Simulation summary

Calculations on ordered Ta0.5Nb0.5C (P31m) with r²SCAN yield a unit cell dimension a of 5.306 Å and a lattice constant c of 5.999 Å.
With r²SCAN, we obtain for Mg substituting for Mn in VMnFeCo (F-43m) (1 in 8) (remark: doubtful) a unit cell dimension a of 5.844 Å, a mean distance between the dopant and its 8 nearest neighbours of 2.593 Å and a volume change per atom of 1.146 %.
With r²SCAN, we obtain for Pb_Al in Zr-Al-Sn compound Zr5AlSn3 (P63/mcm) (on 1 of 4 sublattice sites) a unit cell dimension a of 8.745 Å, a lattice constant c of 5.922 Å, a mean distance between the dopant and its 8 nearest neighbours of 2.908 Å and a volume change per atom of 1.254 %.
Calculations on Y_Sr in orthorhombic HfO3Sr (Pnma) (on 1 of 8 sublattice sites) with r²SCAN yield a unit cell dimension a of 5.795 Å, a unit cell dimension b of 8.145 Å, a lattice constant c of 5.729 Å, a mean distance between the dopant and its 8 nearest neighbours of 2.528 Å and a volume change per atom of -0.956 %.
Calculations on Fe substituting for Mo (next to 12 Al) in TiMo2Al8 (Cm) (1 in 10) with r²SCAN yield a unit cell dimension a of 9.208 Å, a unit cell dimension b of 3.714 Å, a lattice constant c of 9.940 Å, a mean distance between the dopant and its 12 nearest neighbours of 2.760 Å and a volume change per atom of -0.286 %.
With r²SCAN, we obtain for Si substituting for Al in RuCu3Al4 (P4/mmm) (1 in 16) a unit cell dimension a of 4.160 Å, a lattice constant c of 5.974 Å, a mean distance between the dopant and its 8 nearest neighbours of 2.509 Å and a volume change per atom of -0.386 %.
Calculations on Mn_Co in strontium cobalt carbide SrCo2C2 (I4/mmm) (on 1 of 10 sublattice sites) with r²SCAN yield a unit cell dimension a of 3.389 Å, a lattice constant c of 10.76 Å, a mean distance between the dopant and its 4 nearest neighbours of 1.875 Å and a volume change per atom of 0.861 %.
With r²SCAN, we obtain for the Sr-Mg-Rh compound SrMg2Rh2 (I4/mmm) a unit cell dimension a of 4.346 Å and a lattice constant c of 11.11 Å.
Calculations on Rh_Mg in zinc blende MgSe (on 1 of 27 sublattice sites) with GGA-PBEsol yield a unit cell dimension a of 5.929 Å, a mean distance between the dopant and its 4 nearest neighbours of 2.486 Å and a volume change per atom of -0.426 %.
With r²SCAN, we obtain for the cesium rubidium telluride CsRbTe (P4/nmm) a unit cell dimension a of 6.186 Å and a lattice constant c of 8.766 Å.
With HSE, we obtain for the francium zinc telluride Fr2ZnTe2 (C2/c) a unit cell dimension a of 10.82 Å, a unit cell dimension b of 15.57 Å and a lattice constant c of 7.256 Å.
With r2SCAN+D3(BJ), we obtain for V substituting for Hf (site 1 of 2) in TiHf2TaSe8 (P2/m) (1 in 4) a unit cell dimension a of 6.235 Å, a unit cell dimension b of 3.595 Å, a lattice constant c of 12.28 Å, a mean distance between the dopant and its 6 nearest neighbours of 2.554 Å and a volume change per atom of -2.788 %.
With r²SCAN, we obtain for Fe_Mo (next to 4 Mo and 4 W) in ordered W0.25Mo0.75 (Fm-3m) (Fe doping level: 4.17%) a unit cell dimension a of 6.297 Å, a mean distance between the dopant and its 8 nearest neighbours of 2.726 Å and a volume change per atom of -0.638 %.
Calculations on AlGa5P3Sb3 (Pmm2) with r²SCAN yield a unit cell dimension a of 4.101 Å, a unit cell dimension b of 4.105 Å and a lattice constant c of 17.36 Å.
Calculations on Bi substituting for Te (site 1 of 2) in Al2Te2BrI (Cm) (1 in 12) with r2SCAN+D3(BJ) yield a unit cell dimension a of 15.60 Å, a unit cell dimension b of 4.046 Å, a lattice constant c of 7.368 Å, a mean distance between the dopant and its 3 nearest neighbours of 2.784 Å and a volume change per atom of -0.312 %.
Calculations on Ni_Pd (next to 8 Pd, 2 Pt and 2 Rh) in Rh-Pt-Pd compound RhPtPd6 (P4/mmm) (on 1 of 24 sublattice sites) with GGA-PBEsol yield a unit cell dimension a of 3.856 Å, a lattice constant c of 7.722 Å, a mean distance between the dopant and its 12 nearest neighbours of 2.693 Å and a volume change per atom of -0.705 %.
Calculations on Ge_C (site 2 of 2) in CCaCsFO3 (P-62m) (on 1 of 6 sublattice sites) with r²SCAN yield a unit cell dimension a of 9.454 Å, a lattice constant c of 4.540 Å, a mean distance between the dopant and its 3 nearest neighbours of 1.685 Å and a volume change per atom of 2.939 %.
Calculations on P_N (6-fold site) in barium hafnium nitride BaHfN2 (P4/nmm) (on 1 of 16 sublattice sites) with r²SCAN yield a unit cell dimension a of 4.147 Å, a lattice constant c of 8.624 Å, an average distance from the dopant site to its nearest neighbor of 2.423 Å and a volume change per atom of 3.498 %.
Calculations on the Ti-Nb-Co-Ag compound TiNbCo4Ag2 (P-4m2) with GGA-PBEsol yield a unit cell dimension a of 3.645 Å and a lattice constant c of 7.789 Å.
With r²SCAN, we obtain for the Sc-Cu-Zn compound Sc3Cu7Zn2 (R-3m) a unit cell dimension a of 4.998 Å and a lattice constant c of 24.17 Å.
Calculations on Hg_Ga in Fe-Ga compound Fe3Ga2 (R-3m) (on 1 of 14 sublattice sites) with GGA-PBEsol yield a unit cell dimension a of 4.064 Å, a lattice constant c of 12.82 Å, a mean distance between the dopant and its 14 nearest neighbours of 2.739 Å and a volume change per atom of 1.661 %.
Calculations on CuGe4 (P3121) with r²SCAN yield a unit cell dimension a of 6.143 Å, a lattice constant c of 8.258 Å, a density of 6.536 g/cc, an avg. NN distance r_NN of 2.512 Å and a Ge–neighbour distance averaged over the 8 closest atoms of 2.798 Å.
Calculations on Cd substituting for Hg in Hg4ZnSeTe4 (I-4) (1 in 12) with r²SCAN yield a unit cell dimension a of 10.11 Å, a lattice constant c of 6.410 Å, a mean distance between the dopant and its 4 nearest neighbours of 2.795 Å and a volume change per atom of -0.055 %.
Calculations on Bi_Ta in a sheet of tantalum telluride TaTe2 (on 1 of 12 sublattice sites) with r²SCAN yield a unit cell dimension a of 3.752 Å, a z_max − z_min of the atomic positions of 3.876 Å, a mean distance between the dopant and its 6 nearest neighbours of 3.093 Å and a change in the in-plane area per atom of 2.320 %.